Calculated properties

NaGaTe2 (I4/mcm) by PBEsol → isotropic shear modulus μ (Hill approximation) 10.61 GPa, Hill Young's modulus E_H 28.03 GPa, single-crystal elastic constant C11 32.74 GPa, single-crystal elastic constant C12 27.47 GPa, single-crystal elastic constant C13 10.81 GPa, single-crystal elastic constant C33 74.09 GPa
GaAlP2 (R3m), neutral Ga-on-Al antisite, 28-atom cell, from the pure elements by PET-OMat-S (machine-learned potential) → energy of formation 0.17 eV